Simulation summary

At the DFT (r2SCAN) level, P solute at the Σ13 (431)/[-111] symmetrical tilt grain boundary of bcc Mo (substituting for Mo 2.3 Å from the boundary plane, one solute atom per 1.01 nm²) (remark: this method missed its lab check) shows a solute segregation energy, referenced to a substitutional site in bulk Mo (negative values favour segregation) of -0.73 eV.
At the DFT (r2SCAN) level, Re at the coincidence interface of Mo(110) with Ti-terminated TiN(111) (one solute atom per 0.98 nm², matched at 14:13 surface cells, rotated by 0.8°, TiN strained by 0.2% and -2.7%) (remark: not checked against measurements; an idealized interface, with no sites tried inside the TiN) shows a segregation energy at the preferred site with respect to the substitutional position in bulk Mo (negative = exothermic) of -0.32 eV.